Calculated properties

Compound, Space group, System, Functional, Remark, Result
Sr2Pt2In, Immm, -, PBE, -, density 8.77 g/cm³; energy above competing phases 33 meV/atom; cohesive energy 4.11 eV/atom; states at Fermi level 0.53 per eV per atom
AcGe3Ni, No. 107, -, LDA, -, formation energy -0.66 eV/atom
AcPtSb, No. 216, (110) face, r2SCAN, perhaps lowered by a distortion, surface energy 0.71 J/m2
SbVZr, No. 129, (001) face, r²SCAN+rVV10, -, surface energy 1.86 J/m2
"Si: silicon with 1 B and 2 Sb added, and 2 Si removed, structure 899a02", -, -, PBEsol, -, energy from the start -0.32 eV
chalcopyrite N2NaP, No. 122, (001) face, r2SCAN, -, surface energy 1.87 J/m2
LaPt4Rb, No. 164, "(0001) face, another cut", r²SCAN+rVV10, -, surface energy 0.69 J/m2
LuThAsTe2, Cmcm, -, r2SCAN, -, magnetic moment 0.00 μB/atom